Simulation summary

amorphous-phase InGaZnO4, O atom (bonded to 2 In and 2 Ga; 3.84 Å from the defect) at interstitial H (charge +1; as a hydroxyl; nearest metals Ga at 2.3 Å, Zn at 2.6 Å, In at 2.8 Å, In at 2.9 Å and In at 3.0 Å) | r2SCAN meta-GGA (remark: such values missed their lab check; a learned potential made the glass; includes a lasting rearrangement of the glass) | ¹⁷O quadrupole coupling C_Q (eQV_zz/h) -3.20 MHz | EFG asymmetry parameter η 0.70